We ran HSE06 hybrid DFT on a Cl dopant on a C site complexed with a vanadium dopant on a Si site in 4H-SiC (4H polytype, charge +3, spin 1/2, on the quasi-cubic site of C and the quasi-cubic site of Si, about Cs symmetry, nucleus: Si with 4 C at 1.87 to 1.90 Å, 3.21 Å from the atom with the most spin, mean of 2 alike) (remark: the isotropic part lacks core polarization) and found that its eigenvalue of A(²⁹Si) closest to zero is -7.66 MHz, its intermediate-magnitude principal value of the ²⁹Si hyperfine tensor is -8.12 MHz and its ²⁹Si principal hyperfine coupling constant of largest magnitude is -9.81 MHz.